{"compound": "vacancy-ordered double perovskite Cs2TeCl6", "space_group": "Fm-3m", "system": "holes", "method": "HSE06 + spin-orbit coupling", "Seebeck coefficient at 900 K (doping 1e+18 per cm³) [μV/K]": 772, "Seebeck coefficient at 900 K (doping 1e+19 per cm³) [μV/K]": 574, "Seebeck coefficient at 900 K (doping 1e+20 per cm³) [μV/K]": 374, "Seebeck coefficient at 900 K (doping 1e+21 per cm³) [μV/K]": 169}